Calculated properties

With r2SCAN meta-GGA, we obtain for BaSrAu2In2 [P-3m1] a mean Bader basin volume V_Bader of Ba of 29.1 Å^3, a mean Bader basin volume V_Bader of Sr of 19.2 Å^3, a mean Bader basin volume V_Bader of Au of 34.5 Å^3 and a mean Bader basin volume V_Bader of In of 28.9 Å^3.